Simulation summary

[HSE06 hybrid DFT] Au5Zn3 in P4/mmm, at 20 GPa: volume = 14.6 Å³ per atom
[GGA-PBEsol] Hf2VS2Se4 in P-3m1, uniaxially strained by -1.6% along [0001]: net spin moment = 0.12 μ_B/atom
[DFT-LDA] SnBr2O3S2 in P3121: volume = 18.7 Å³ per atom
[r2SCAN meta-GGA] CaAuLi3 in I4mm (remark: doubtful: two programs disagree under PBEsol): unit cell dimension c = 13.18 angstrom, average distance from the Li site to the atoms in its nearest-neighbour shell = 2.914 angstrom